Simulation summary

According to hybrid DFT (HSE06), AlSiCN in Pmn2$_{1}$ (temperature: 300, grain: 20) has a κ$_{ph}$ at 300 K along the most thermally conductive direction, from the BTE at the HSE06 level of 304.03 W/(m K), an orientation-averaged phonon thermal conductivity at 300 K excluding phonon-isotope scattering (BTE with the HSE06 hybrid functional) of 270.93 W/(m K), a 4ph share of the total scattering rate of heat-carrying phonons at 300 K (HSE06 phonon BTE) of 1.6 %, a κ-weighted median phonon MFP (HSE06, BTE, 300 K) of 455.3 nm, a lattice contribution to the a-axis thermal conductivity at 300 K (HSE06 + BTE) of 304.03 W/(m K) and a b-axis lattice thermal conductivity at 300 K (HSE06, phonon BTE) of 246.37 W/(m K).
At the DFT (r2SCAN) level, Mg$_{5}$SeS$_{4}$ in I4/mmm shows a κ$_{lat}$ along the a axis at 300 K from the phonon Boltzmann equation in r2SCAN of 8.48 W/(m K), a κ$_{ph}$(300 K) parallel to b from the Peierls–Boltzmann equation at the r²SCAN level of 8.48 W/(m K), a κ$_{L}$ along c at 300 K (r2SCAN-BTE) of 5.80 W/(m K), a r2SCAN BTE mean free path Λ$_{50}$ at 50% thermal conductivity accumulation at 300 K of 35.7 nm, an average lattice thermal conductivity κ$_{L}$ at 300 K without isotope scattering (Boltzmann transport equation, r2SCAN) of 7.76 W/(m K) and a τ$_{4ph}$⁻¹/τ$_{tot}$⁻¹ for heat-carrying modes (r2SCAN-BTE, T = 300 K) of 14.0 %.
At the r2SCAN+rVV10 level, the (10-2) facet of Tl$_{3}$S$_{2}$ in Pm shows a γ$_{surf}$ of 0.33 J/m².
According to r2SCAN, for the best-conducting or the mean polarisation, Fe$_{5}$Co$_{6}$Ge in Immm (remark: above a zero of ε1 at 1.59 eV that is too damped to count) has a lowest plasmon excitation energy (polarization-averaged or polarized along the best-conducting direction) of 16.20 eV.
At the DFT (r2SCAN) level, ScZrOs$_{2}$ in Fm-3m shows a total magnetic moment per atom of 0.00 μ_B/atom.
According to DD-RSH-CAM with spin-orbit coupling, Al$_{8}$SbAs$_{7}$ in F-43m has a calculated bandgap energy of 1.64 eV.
At the Boltzmann equation in r2SCAN+rVV10 level, Ba3ZnO4 in R-3c shows a fraction of the phonon thermal conductivity carried by interband tunneling at 300 K (r2SCAN BTE) of 19.00 %, a lattice thermal conductivity anisotropy ratio κ$_{max}$/κ$_{min}$ at 300 K (BTE, r2SCAN) of 1.02, a smallest principal value of the lattice thermal conductivity tensor at 300 K from r²SCAN with van der Waals interactions of 2.20 W/(m K), a mean fractional phonon linewidth at T = 300 K from r²SCAN Boltzmann transport calculations of 4.20 % and a BTE-calculated mean phonon thermal conductivity κ$_{ph}$ at 300 K using the r²SCAN functional of 2.23 W/(m K).
At the perturbation theory (r2SCAN) level, Bi$_{2}$OSe$_{2}$ in C2/m shows an ε$_{∞}$ used in AMSET of 10.0.
According to self-consistent phonons (a learned potential corrected by r2SCAN+U, on DFT's structure as the potential relaxed it when warm), HfV$_{2}$O$_{6}$ in P4$_{2}$/mnm (temperature: 300) has a static frequency of the softest supercell mode at 300 K from SCPH with a machine-learned potential corrected to r2SCAN+U of -31 cm^-1, a static frequency of the softest cell-doubling phonon at 300 K (SCPH, r2SCAN+U-corrected potential) of -31 cm^-1, a SCPH-renormalized static frequency of the softest optical phonon at q = 0 and T = 300 K in an ML potential corrected to r2SCAN+U of 25 cm^-1, a static frequency of the softest zone-centre optic mode, when that mode is polar, from SCPH at 300 K using an r2SCAN+U-corrected interatomic potential of 25 cm^-1, an anharmonicity measure σ at 300 K including zero-point motion (SCPH, r2SCAN+U-corrected potential) of 0.33 and a SCPH crystal volume at T = 300 K (r2SCAN+U-corrected ML potential) of 10.80 Å3/atom.
According to derived from AMSET without the carriers' screening of phonons (r2SCAN's bands fitted to HSE06's, with spin-orbit coupling), and from the phonons' Boltzmann equation (r2SCAN+rVV10), Hg2Zn2TeS3 in C2 has a peak p-type ZT at 600 K with the lattice thermal conductivity scaled from 300 K of 0.572.
At the phonons alone in r2SCAN, at 300 K level, Pt$_{3}$Bi$_{2}$Se$_{2}$ in C2/m shows a r2SCAN electron mean free path at 300 K of 4.1 nm.
According to hybrid DFT (HSE06), Y$_{3}$BiO$_{7}$ in Cmcm has a calculated min. direct gap of 3.12 eV.
According to linear response in r2SCAN, Ti$_{2}$NbC in C2/m has an electron-phonon coupling constant of 0.661.
According to time-dependent LDA, YCu2Sn2 in P4/nmm has an energy loss at the strongest EEL peak by time-dependent density functional theory of 14.4 eV.
According to hybrid DFT (HSE06), Bi$_{3}$InS$_{6}$ in R3m has a calculated min. direct gap of 1.35 eV.
At the DFT (r2SCAN) level, the (170) surface of TiWB3 in Cmcm shows a vacuum work function of 4.63 eV.